DFT results

Formula  Space group  Method  Volume [Å³/atom]
orthorhombic hafnium titanium tin germanide Hf5TiSn2Ge  Amm2  PBEsol  20.1